a-InGaZnO4 (low density, 5.24 g/cc), O atom (bonded to 2 In and 1 Ga; 3.29 Å from the defect) at an O vacancy (charge 0; the missing O was bonded to 2 Ga and 1 Zn; nearest metals Zn at 1.4 Å, Ga at 1.7 Å, Ga at 2.8 Å, Ga at 3.6 Å and In at 3.7 Å) by r2SCAN (remark: such values missed their lab check; a learned potential made the glass) → ¹⁷O QCC (C_Q) 4.75 MHz, quadrupolar asymmetry parameter η_Q 0.22
amorphous multicomponent oxide with In, Ga and Zn cations in a mole ratio of 2:2:1, O atom (bonded to 1 In, 1 Ga and 1 Zn; to 2 In, 1 Ga and 1 Zn without the defect; 3.72 Å from the defect) at interstitial H (charge -1; as a hydroxyl; nearest metals Zn at 2.5 Å, Ga at 2.5 Å, In at 2.7 Å, Ga at 2.8 Å and Ga at 2.8 Å) by HSE06 on r2SCAN geometries (remark: such values missed their lab check; a learned potential made the glass; metals trap two of the electrons, and in HSE06 such forms are almost never as stable as charge +1) → ¹⁷O QCC (C_Q) 5.41 MHz
amorphous In2O3 (a-In2O3), O atom (bonded to 3 In; 2.65 Å from the defect) at interstitial H (charge +1; as a hydroxyl; nearest metals In at 2.7 Å, In at 2.7 Å, In at 2.7 Å, In at 2.8 Å and In at 2.9 Å) by r2SCAN (remark: such values missed their lab check; a learned potential made the glass) → ¹⁷O QCC (C_Q) 4.96 MHz, quadrupolar asymmetry parameter η_Q 0.47
amorphous multicomponent oxide with In, Ga and Zn cations in a mole ratio of 1:3:6, O atom (bonded to 2 Ga and 1 Zn; 3.10 Å from the defect) at interstitial H (charge -1; as H on metal; nearest metals Zn at 1.6 Å, Ga at 2.4 Å, Zn at 2.8 Å, Zn at 2.9 Å and Zn at 3.0 Å) by HSE06 on r2SCAN geometries (remark: such values missed their lab check; a learned potential made the glass; usually not the lowest form at this charge) → ¹⁷O QCC (C_Q) 5.52 MHz
amorphous Ga-Zn mixed oxide with a molar Ga-to-Zn ratio of 1:5, O atom (bonded to 4 Zn; 3.89 Å from the defect) at an O vacancy holding one H (charge -1; as H on metal; the missing O was bonded to 4 Zn; nearest metals Zn at 1.8 Å, Zn at 1.8 Å, Zn at 2.2 Å, Zn at 2.7 Å and Zn at 3.3 Å) by HSE06 on r2SCAN geometries (remark: such values missed their lab check; a learned potential made the glass; metals trap two of the electrons, and in HSE06 such forms are almost never as stable as charge +1) → ¹⁷O QCC (C_Q) -2.93 MHz
amorphous multicomponent oxide with In, Ga and Zn cations in a mole ratio of 3:1:1, O atom (bonded to 3 In and 1 Zn; 3.06 Å from the defect) at an O vacancy holding one H (charge -1; as H on metal; the missing O was bonded to 3 In and 1 Ga; nearest metals Ga at 1.7 Å, In at 2.4 Å, In at 2.6 Å, In at 2.9 Å and In at 3.4 Å) by HSE06 on r2SCAN geometries (remark: such values missed their lab check; a learned potential made the glass; it may ionize in a larger cell; metals trap two of the electrons, and in HSE06 such forms are almost never as stable as charge +1; includes a lasting rearrangement of the glass) → ¹⁷O QCC (C_Q) -2.49 MHz
amorphous In-Zn oxide (In:Zn = 1:1), O atom (bonded to 3 In and 1 Zn; 3.49 Å from the defect) (the lower in coupling of 2 such) at an O vacancy (charge 0; the missing O was bonded to 1 In and 3 Zn; nearest metals Zn at 1.5 Å, Zn at 1.7 Å, Zn at 1.7 Å, Zn at 2.7 Å and In at 3.0 Å) by LAK on r2SCAN geometries (remark: such values missed their lab check; a learned potential made the glass; it may ionize in a larger cell; includes a lasting rearrangement of the glass) → ¹⁷O QCC (C_Q) -1.95 MHz
amorphous In-Ga mixed oxide with a molar In-to-Ga ratio of 2:1, O atom (bonded to 4 In; 3.23 Å from the defect) at interstitial H (charge -1; as H on metal; nearest metals In at 1.9 Å, In at 1.9 Å, Ga at 2.5 Å, Ga at 2.6 Å and In at 3.2 Å) by r2SCAN (remark: such values missed their lab check; a learned potential made the glass; usually not the lowest form at this charge; includes a lasting rearrangement of the glass) → ¹⁷O QCC (C_Q) 2.22 MHz, quadrupolar asymmetry parameter η_Q 0.48
amorphous In-Zn oxide (In:Zn = 5:1), O atom (bonded to 3 In; 3.55 Å from the defect) at an O vacancy (charge 0; the missing O was bonded to 3 In; nearest metals In at 1.9 Å, In at 2.5 Å, In at 2.5 Å, In at 3.1 Å and In at 3.3 Å) by r2SCAN (remark: such values missed their lab check; a learned potential made the glass; it may ionize in a larger cell) → ¹⁷O QCC (C_Q) 3.73 MHz, quadrupolar asymmetry parameter η_Q 0.84
amorphous In-Ga-Zn oxide (In:Ga:Zn = 2:1:3), O atom (bonded to 3 In and 1 Zn at 1.94 to 2.47 Å), defect-free, quenched sample 2 by HSE06 on r2SCAN geometries (remark: such values missed their lab check; a learned potential made the glass) → ¹⁷O QCC (C_Q) 3.08 MHz
amorphous In-Ga-Zn oxide (In:Ga:Zn = 2:1:1), O atom (bonded to 3 In; 3.80 Å from the defect) at an O vacancy (charge +2; the missing O was bonded to 3 In and 1 Zn; nearest metals In at 2.2 Å, In at 2.2 Å, In at 2.4 Å, Zn at 2.9 Å and In at 3.6 Å) by r2SCAN (remark: such values missed their lab check; a learned potential made the glass; includes a lasting rearrangement of the glass) → ¹⁷O QCC (C_Q) 2.95 MHz, quadrupolar asymmetry parameter η_Q 0.57
amorphous multicomponent oxide with In, Ga and Zn cations in a mole ratio of 4:1:1, O atom (bonded to 4 In; 3.27 Å from the defect) at an O vacancy holding one H (charge +1; as H on metal; the missing O was bonded to 2 In and 1 Ga; nearest metals In at 2.0 Å, In at 2.2 Å, Ga at 2.9 Å, In at 3.3 Å and In at 3.9 Å) by LAK on r2SCAN geometries (remark: such values missed their lab check; a learned potential made the glass; includes a lasting rearrangement of the glass) → ¹⁷O QCC (C_Q) 2.40 MHz
amorphous In-Ga mixed oxide with a molar In-to-Ga ratio of 1:5, O atom (bonded to 2 In and 1 Ga at 1.81 to 2.08 Å), pristine structure from quench run 1 by r2SCAN with semicore states (remark: such values missed their lab check; a learned potential made the glass) → ¹⁷O QCC (C_Q) 4.91 MHz
amorphous In-Ga mixed oxide with a molar In-to-Ga ratio of 1:1, O atom (bonded to 1 In and 2 Ga at 1.90 to 2.07 Å), pristine structure from quench run 1 by HSE06 on r2SCAN geometries (remark: such values missed their lab check; a learned potential made the glass) → ¹⁷O QCC (C_Q) 5.96 MHz
amorphous multicomponent oxide with In, Ga and Zn cations in a mole ratio of 2:3:1, O atom (bonded to 1 In, 2 Ga and 1 Zn at 1.85 to 2.29 Å), pristine structure from quench run 2 by r2SCAN with semicore states (remark: such values missed their lab check; a learned potential made the glass) → ¹⁷O QCC (C_Q) -2.41 MHz
amorphous In-Ga-Zn oxide (In:Ga:Zn = 3:1:2), O atom (bonded to 3 In and 1 Ga; 3.06 Å from the defect) at an O vacancy holding one H (charge -1; as H on metal; the missing O was bonded to 2 In, 1 Ga and 1 Zn; nearest metals Zn at 1.9 Å, Ga at 2.0 Å, In at 2.1 Å, In at 2.4 Å and Ga at 3.4 Å) by r2SCAN (remark: such values missed their lab check; a learned potential made the glass; it may ionize in a larger cell; metals trap two of the electrons, and in HSE06 such forms are almost never as stable as charge +1) → ¹⁷O QCC (C_Q) -1.20 MHz, quadrupolar asymmetry parameter η_Q 0.59
amorphous In-Zn mixed oxide with a molar In-to-Zn ratio of 1:3, O atom (bonded to 3 In and 1 Zn; 3.77 Å from the defect) at an O vacancy holding one H (charge -1; as H on metal; the missing O was bonded to 3 In and 1 Zn; nearest metals In at 1.7 Å, Zn at 2.0 Å, Zn at 2.2 Å, Zn at 2.7 Å and Zn at 3.0 Å) by r2SCAN (remark: such values missed their lab check; a learned potential made the glass; it may ionize in a larger cell; metals trap two of the electrons, and in HSE06 such forms are almost never as stable as charge +1; the sign means little, as η is near 1) → ¹⁷O QCC (C_Q) -3.80 MHz, quadrupolar asymmetry parameter η_Q 0.97
amorphous multicomponent oxide with In, Ga and Zn cations in a mole ratio of 1:1:2, O atom (bonded to 1 Ga and 2 Zn; to 1 Ga and 3 Zn without the defect; 2.92 Å from the defect) at an O vacancy (charge 0; the missing O was bonded to 1 In and 2 Zn; nearest metals In at 1.8 Å, Zn at 1.8 Å, Zn at 2.2 Å, Zn at 2.8 Å and In at 3.4 Å) by HSE06 on r2SCAN geometries (remark: such values missed their lab check; a learned potential made the glass) → ¹⁷O QCC (C_Q) 3.23 MHz
amorphous multicomponent oxide with In, Ga and Zn cations in a mole ratio of 4:2:3, O atom (bonded to 2 In and 1 Ga; 2.63 Å from the defect) at interstitial H (charge -1; as H on metal; nearest metals In at 1.8 Å, In at 2.0 Å, Ga at 2.1 Å, In at 2.6 Å and In at 3.5 Å) by HSE06 on r2SCAN geometries (remark: such values missed their lab check; a learned potential made the glass; usually not the lowest form at this charge) → ¹⁷O QCC (C_Q) 5.70 MHz
amorphous In-Zn oxide (In:Zn = 2:1), O atom (bonded to 4 In at 2.14 to 2.33 Å), defect-free, quenched sample 2 by r2SCAN with semicore states (remark: such values missed their lab check; a learned potential made the glass) → ¹⁷O QCC (C_Q) 1.28 MHz
amorphous multicomponent oxide with In, Ga and Zn cations in a mole ratio of 1:3:2, O atom (bonded to 2 Ga and 1 Zn; 3.99 Å from the defect) at interstitial H (charge -1; as H on metal; nearest metals Zn at 1.8 Å, In at 1.9 Å, Ga at 2.7 Å, In at 3.2 Å and Ga at 3.2 Å) by LAK on r2SCAN geometries (remark: such values missed their lab check; a learned potential made the glass; usually not the lowest form at this charge) → ¹⁷O QCC (C_Q) 5.91 MHz
amorphous multicomponent oxide with In, Ga and Zn cations in a mole ratio of 5:1:3, O atom (neighbours Ga at 1.90 Å (which has 5 O), Zn at 2.16 Å (4 O), In at 2.16 Å (5 O), Zn at 2.17 Å (5 O); 2.49 Å from the defect) at an O vacancy (charge +2; the missing O was bonded to 3 In and 1 Ga; nearest metals In at 2.3 Å, In at 2.3 Å, Ga at 2.5 Å, In at 2.6 Å and In at 3.4 Å) by HSE06 on r2SCAN geometries (remark: such values missed their lab check; a learned potential made the glass) → ¹⁷O QCC (C_Q) 3.94 MHz, quadrupolar asymmetry parameter η_Q 0.76
amorphous Ga-Zn mixed oxide with a molar Ga-to-Zn ratio of 2:1, O atom (bonded to 2 Ga and 2 Zn; 2.58 Å from the defect) at an O vacancy holding one H (charge -1; as H on metal; the missing O was bonded to 3 Ga; nearest metals Ga at 1.8 Å, Ga at 2.4 Å, Ga at 2.5 Å, Ga at 2.6 Å and Zn at 3.0 Å) by r2SCAN (remark: such values missed their lab check; a learned potential made the glass; metals trap two of the electrons, and in HSE06 such forms are almost never as stable as charge +1) → ¹⁷O QCC (C_Q) 2.57 MHz, quadrupolar asymmetry parameter η_Q 0.74
amorphous In-Ga-Zn oxide (In:Ga:Zn = 2:1:2), O atom (bonded to 1 In, 1 Ga and 2 Zn; to 1 In, 1 Ga and 1 Zn without the defect; 3.15 Å from the defect) at an O vacancy (charge 0; the missing O was bonded to 2 In, 1 Ga and 1 Zn; nearest metals Zn at 1.5 Å, In at 1.9 Å, Ga at 2.5 Å, In at 2.6 Å and Zn at 3.1 Å) by LAK on r2SCAN geometries (remark: such values missed their lab check; a learned potential made the glass) → ¹⁷O QCC (C_Q) 3.14 MHz
amorphous Ga2O3 (a-Ga2O3), O atom (bonded to 3 Ga; 3.39 Å from the defect) at an O vacancy (charge 0; the missing O was bonded to 3 Ga; nearest metals Ga at 1.2 Å, Ga at 1.9 Å, Ga at 2.5 Å, Ga at 3.3 Å and Ga at 3.4 Å) by LAK on r2SCAN geometries (remark: such values missed their lab check; a learned potential made the glass; includes a lasting rearrangement of the glass) → ¹⁷O QCC (C_Q) -5.46 MHz
amorphous multicomponent oxide with In, Ga and Zn cations in a mole ratio of 5:1:6, O atom (bonded to 2 In and 1 Zn; 3.10 Å from the defect) at an O vacancy holding one H (charge -1; as H on metal; the missing O was bonded to 3 In; nearest metals In at 1.9 Å, In at 2.2 Å, In at 2.4 Å, In at 2.5 Å and Ga at 3.6 Å) by LAK on r2SCAN geometries (remark: such values missed their lab check; a learned potential made the glass; it may ionize in a larger cell; metals trap two of the electrons, and in HSE06 such forms are almost never as stable as charge +1; includes a lasting rearrangement of the glass) → ¹⁷O QCC (C_Q) 4.57 MHz
amorphous multicomponent oxide with In, Ga and Zn cations in a mole ratio of 10:1:1, O atom (bonded to 4 In at 2.02 to 2.63 Å), pristine structure from quench run 3 by HSE06 on r2SCAN geometries (remark: such values missed their lab check; a learned potential made the glass) → ¹⁷O QCC (C_Q) 3.46 MHz